Calculated properties

HSE06 gives trigonal ordered CGe<sub>0.5</sub>Si<sub>4.5</sub> (P3m1) a theoretical band gap of 0.00 eV.
r2SCANh gives Sn4SiGe3 (Cm) a theoretical band gap of 0.19 eV.
GW (G0W0@r2SCAN) predicts that ZnTlAlSe3Te (P1) (-1.5% biaxial strain in the (001) plane, other dimensions held) has a theoretical band gap of 1.47 eV.
r2SCAN predicts that BaGaSiF (P4/nmm) has a theoretical band gap of 0.00 eV.
HSE06 gives cubic ordered Zr<sub>0.5</sub>Hf<sub>0.5</sub>Ru (Fm-3m) (on the lattice of ZrNbRu2) a theoretical band gap of 0.00 eV.
LDA predicts that rhombohedral ordered BaS<sub>0.5</sub>Te<sub>0.5</sub> (R-3m) (on the lattice of Pb2STe) has a theoretical band gap of 0.71 eV.
HSE06 predicts that cubic Cs<sub>2</sub>SiCl<sub>6</sub> (Fm-3m) has a theoretical band gap of 4.89 eV.
r2SCAN gives tetragonal BaPdGe<sub>3</sub> (I4mm) (-3% uniaxial strain along [110], other dimensions held) a theoretical band gap of 0.00 eV.